vdW-DF2 run on intermetallic TiTa₄Mo in F4̄3m finished: average DOS within approximately ±0.2 eV of the Fermi level = 1.511 states/eV per atom, VRH shear modulus G = 41.76 GPa, Young's modulus E in the Hill approximation = 115.0 GPa, C11 = 205.8 GPa, C12 = 131.5 GPa, C44 = 45.15 GPa
OFR2 run on Mo₂IrO₆ (molybdenum iridium oxide) in P3̄m1, at 10 GPa (remark: not the ground state) finished: average DOS within approximately ±0.2 eV of the Fermi level = 0.249 states/eV per atom, spin polarization near the Fermi level = -35.46 %, maximum spin magnetic moment on a single atom = 1.696 μ_B
PBEsol run on intermetallic La₃LuIn₄ in P4/mmm finished: average DOS within approximately ±0.2 eV of the Fermi level = 0.600 states/eV per atom
OFR2 run on intermetallic TiWIr₆ in P6̄m2 finished: average DOS within approximately ±0.2 eV of the Fermi level = 0.395 states/eV per atom
PBEsol run on HfZr₃N₄ (hafnium zirconium nitride) in C2/m, +1.5% [100] uniaxial strain, lateral dimensions fixed finished: average DOS within approximately ±0.2 eV of the Fermi level = 0.317 states/eV per atom, energy difference ΔE with respect to the unstrained lattice = 3.493 meV atom⁻¹, σ_uniaxial (tensile > 0) = 6.569 GPa
PBEsol+SOC run on UBiTe in P4/nmm, +1% biaxial strain in the (001) plane finished: average DOS within approximately ±0.2 eV of the Fermi level = 1.814 states/eV per atom, maximum spin magnetic moment on a single atom = 2.093 μ_B, maximum absolute local orbital moment = 3.262 μ_B
vdW-DF-C09 run on Cd4 S3 Se1 in Pmm2 finished: average DOS within approximately ±0.2 eV of the Fermi level = 0.029 states/eV per atom
PBEsol run on InCuO (indium copper oxide) in Cmme, at 2.5 GPa finished: average DOS within approximately ±0.2 eV of the Fermi level = 0.116 states/eV per atom
OFR2 run on C1 N3 Nb3 Ti1 in P3m1, (0001) biaxial strain, ε = +1.6% finished: average DOS within approximately ±0.2 eV of the Fermi level = 0.429 states/eV per atom, energy difference ΔE with respect to the unstrained lattice = 4.179 meV atom⁻¹, mean in-plane stress (negative in compression) = 4.011 GPa
r²SCAN run on Ti3Ni2Si3Ge in Cm, on the lattice of Hf3Ni2Si3Ge finished: average DOS within approximately ±0.2 eV of the Fermi level = 0.557 states/eV per atom
BEEF-vdW run on Mo2 S3 Se3 V1 in Cm finished: average DOS within approximately ±0.2 eV of the Fermi level = 0.426 states/eV per atom
PBEsol run on Cu3Au-type PdCu₃, ε_[001] = -2%, uniaxial finished: average DOS within approximately ±0.2 eV of the Fermi level = 0.378 states/eV per atom, average electron speed at the Fermi level = 6.957 10⁵ m/s, energy difference ΔE with respect to the unstrained lattice = 1.521 meV atom⁻¹, σ_uniaxial (tensile > 0) = -1.796 GPa